We ran MACE-MPA-0 (machine-learned potential) on ordered Mg<sub>0.5</sub>Zn<sub>0.5</sub>O (space group R-3m, no. 166) ([0001] axis strained uniaxially by +2%) and found that its V/N is 10.0 Å^3/atom.